Simulation summary

- monoclinic ZrSnS₄ (space group P2/m, #10): PBE+D3(BJ) (remark: without LO-TO splitting) highest zone-center phonon 328 cm⁻¹